Computed values

formula  case  functional  remark  result
amorphous mixed oxide of indium, gallium and zinc in the atomic proportions 4:1:1  In atom (neighbours O at 2.00, 2.06, 2.14, 2.16 and 2.40 Å; nearest metal In at 3.04 Å; 2.34 Å from the defect) at an O vacancy (charge +2; the missing O was bonded to 1 In, 1 Ga and 2 Zn; nearest metals In at 2.3 Å, Zn at 2.4 Å, Zn at 2.5 Å, Ga at 3.1 Å and Zn at 3.2 Å)  DFT (r2SCAN)  such values missed their lab check, which had only other elements; a learned potential made the glass; includes a lasting rearrangement of the glass  ¹¹⁵In quadrupolar coupling constant C_Q -386 MHz; asymmetry parameter η of the electric field gradient tensor 0.76
tetragonal ZrO₂ (P42/nmc) with cation sites 3.12% occupied by Sn and O sites 3.12% vacant, uncompensated  relaxed lattice parameters and positions (zero stress), one Zr₃₁SnO₆₂ SQS, no configurational averaging  r²SCAN+rVV10  not checked against measurements  pseudocubic lattice parameter, shortest axis 5.084 Å; length of the middle pseudocubic axis 5.086 Å; longest pseudocubic axis 5.202 Å